Computed values

- bare Mo(110), reaction C5H7N2* + H2 → IMe + H* at a full inhibitor layer of 1,3-dimethylimidazol-2-ylidene (bound by IMe → C5H7N2* + ½ H2; 2.6 per nm²), 1.54 nm² cell: optB88-vdW//r2SCAN+rVV10 (remark: r2SCAN+rVV10 missed its lab check on layers' densities and losses) reaction energy (from the separated reactants to the adsorbed products) -0.83 eV, reaction energy (from the separated reactants to the separated products) 1.78 eV, reaction energy (from the separated reactants to the separated products, with the surface annealed) 1.53 eV, desorption energy of the gaseous product 2.61 eV
- the reaction Ru(dmbd)(CO)3* → Ru(dmbd)(CO)2* + CO* on Ru(10-15), dmbd: 2,3-dimethylbutadiene: RPBE//rev-vdW-DF2 (remark: this method puts whole depositions too far uphill; a bond is so stretched that an adsorbate may be little more than its pieces) reaction energy (each species adsorbed separately) -1.50 eV